DFT results

* LiPd2Sn in #225, neutral tin-on-lithium antisite defect, relative to the pure elements, supercell of 32 atoms: GGA-PBEsol formation energy 1.17 eV
* BaLiAgGeSe4 in #82, neutral selenium-on-germanium antisite defect, relative to the pure elements, supercell of 32 atoms: GGA-PBE (remark: doubtful: it includes the strain energy of another functional's geometry) formation energy 2.23 eV
* HfTi5N6 in #10, neutral titanium vacancy (site 3 of 3), relative to the pure elements, supercell of 24 atoms: LAK (remark: doubtful: it includes the strain energy of another functional's geometry) formation energy 2.23 eV
* Cd5ZnS2Se4 in #156, neutral interstitial zinc, relative to the pure elements, supercell of 36 atoms: SevenNet-l3i5 (machine-learned potential) formation energy 1.34 eV
* Li2CuMoWO8 in P1, neutral Li vacancy (site 1 of 2), 26-atom cell, from the pure elements: GGA-PBE formation energy 4.43 eV
* Pb4SSeTe2 in Pmm2, neutral S-on-Se antisite, 32-atom cell, from the pure elements: GGA-PBE (remark: doubtful: it includes the strain energy of another functional's geometry) formation energy 0.11 eV
* Mo3ReS8 in #44, neutral rhenium-on-molybdenum antisite defect (site 1 of 2), relative to the pure elements, supercell of 24 atoms: r²SCAN+D3(BJ) (remark: doubtful: it includes the strain energy of another functional's geometry) formation energy 1.80 eV
* YScInN3 in #156, neutral yttrium-on-scandium antisite defect, relative to the pure elements, supercell of 24 atoms: LDA (remark: doubtful: it includes the strain energy of another functional's geometry) formation energy 0.26 eV
* AgCu3O2 in #166, neutral interstitial hydrogen atom, relative to the pure elements, supercell of 24 atoms: r²SCAN formation energy 0.90 eV
* tin ditelluride in #141, neutral tin vacancy, 24-site supercell, μ_Sn at the Sn-rich limit: LDA (remark: doubtful: it includes the strain energy of another functional's geometry) formation energy 1.56 eV
* Sn2GeSi in #156, neutral tin vacancy (next to 4 Sn), relative to the pure elements, supercell of 32 atoms: PET-OMat-S (machine-learned potential) formation energy 0.67 eV
* chalcopyrite MgSiN2 in I-42d, neutral Mg-on-Si antisite, 32-atom cell, from the pure elements: PET-OMat-S (machine-learned potential) formation energy 5.70 eV
* GaAl3O6 in #146, neutral gallium vacancy, relative to the pure elements, supercell of 40 atoms: PBE+D4 (remark: doubtful: it includes the strain energy of another functional's geometry) formation energy 9.01 eV
* TiP2S6 in #43, neutral sulfur vacancy (site 2 of 3), relative to the pure elements, supercell of 36 atoms: GGA-PBE (remark: doubtful: it includes the strain energy of another functional's geometry) formation energy 1.17 eV
* PbBi2ZrO6 in #146, neutral lead-on-bismuth antisite defect (site 2 of 2), relative to the pure elements, supercell of 30 atoms: MACE-MPA-0+D3(BJ) (machine-learned potential) formation energy 0.12 eV
* HfSiO4 in Cmmm, neutral O interstitial, 24-atom cell, from the pure elements: GGA-PBEsol formation energy 2.48 eV
* GeSi5N8 in #6, neutral nitrogen vacancy (site 2 of 8), relative to the pure elements, supercell of 28 atoms: optB88-vdW (remark: doubtful: it includes the strain energy of another functional's geometry) formation energy 5.35 eV
* GeSi3 in #156, neutral silicon vacancy (next to 1 Ge and 3 Si), in-plane strain: -1.5% biaxial, plane: (0001), cell size: 36 atoms, μ_Si at the Si-rich limit: GGA-PBE formation energy 3.00 eV
* Ge3Si in #156, neutral silicon vacancy (site 2 of 2), 32-site supercell, μ_Ge at the Ge-rich limit: GGA-PBE formation energy 2.20 eV
* Zr2TiSe6, neutral zirconium vacancy in a sheet, relative to the pure elements, supercell of 36 atoms: GGA-PBE (remark: doubtful) formation energy 6.75 eV
* Zn2SSe in #115, neutral selenium-on-sulfur antisite defect, (001) biaxial strain ε = +3%, 32-atom cell, relative to the pure elements: GGA-PBE formation energy 0.15 eV
* Ti4Si3Ge in #10, neutral germanium-on-silicon antisite defect (next to 2 Ge, 2 Si and 8 Ti), relative to the pure elements, supercell of 32 atoms: PET-OMAD-S (machine-learned potential) formation energy 0.16 eV
* α′-CoFe, neutral cobalt-on-iron antisite defect, 32-site supercell, μ_Fe at the Fe-rich limit: SevenNet-l3i5 (machine-learned potential) formation energy 0.21 eV
* silver arsenide in #185, neutral silver vacancy (site 3 of 4), 24-site supercell, μ_Ag at the Ag-rich limit: r²SCAN (remark: doubtful: it includes the strain energy of another functional's geometry) formation energy -0.19 eV
* BeGeAsP in #6, neutral beryllium-on-germanium antisite defect (site 2 of 2), relative to the pure elements, supercell of 32 atoms: WC (remark: doubtful: it includes the strain energy of another functional's geometry) formation energy 0.59 eV
* Ga4As3P in #215, neutral arsenic-on-gallium antisite defect, relative to the pure elements, supercell of 32 atoms: PBE+D3 (remark: doubtful: it includes the strain energy of another functional's geometry) formation energy 2.19 eV
* hafnium nitride in #139, neutral nitrogen vacancy, in-plane strain: +0.75% biaxial, plane: (001), cell size: 32 atoms, μ_N at the N-rich limit: MACE-MPA-0 (machine-learned potential) formation energy 3.15 eV
* In3Sb in #221, neutral interstitial oxygen atom, 32-site supercell, μ_Sb at the Sb-rich limit: LDA formation energy -2.45 eV
* GaAlN2 in #156, neutral interstitial hydrogen atom, relative to the pure elements, supercell of 36 atoms: PET-OMat-S (machine-learned potential) formation energy 1.80 eV
* ScGaAl2N4 in Pm, neutral H interstitial, under +3% of biaxial strain in the (010) plane ({11-20} on the underlying hexagonal axes), 32-atom cell, from the pure elements: GGA-PBEsol formation energy 1.59 eV
* FePCl in #31, neutral chlorine vacancy, relative to the pure elements, supercell of 24 atoms: GGA-PBE formation energy 2.11 eV
* LaAlGe in I41md, neutral Ge-on-Al antisite, 30-atom cell, from the pure elements: MACE-MPA-0 (machine-learned potential) formation energy 0.06 eV